cubic Co4Mn3Si in Im-3m, no. 229 / r²SCAN / computed band gap E_g: 0.0 eV
orthorhombic VGa2O4 in Imma, no. 74 / PBEsol+DMFT at 600 K / spectral weight on magnetic ions normalised to the total at the poorer edge of the DMFT energy gap, assigned 0 if there is no gap or a broad band sets it: 0.00 %
rhombohedral TiScN2 in R-3m, no. 166 / r²SCAN+DMFT at 600 K with a fixed double counting / spectral weight on magnetic ions normalised to the total at the poorer edge of the DMFT energy gap, assigned 0 if there is no gap or a broad band sets it: 0.00 %
hexagonal Ga4Ti5(10-12) surface in P63/mcm, no. 193 / r²SCAN / surface energy per unit area: 1.8 J/m²
hexagonal diamond Si in P63/mmc / LAK / E_f: 0.0 eV atom⁻¹
Mn2Ir4GaGe in R-3m, double counting: fixed, bands: pbesol, kelvin: 600 / PBEsol+DMFT at 600 K with a fixed double counting / spectral weight on magnetic ions normalised to the total at the poorer edge of the DMFT energy gap, assigned 0 if there is no gap or a broad band sets it: 0.00 % / site-averaged persistent magnetic moment μ_Mn in DMFT: 3.80 Bohr magnetons
Sc2Ni3P4 in P-4m2 / r²SCAN / volume: 14 Å^3/atom
monoclinic Ni2Ge3O8 in C2/m, no. 12 / r²SCAN+U / computed band gap E_g: 3.1 eV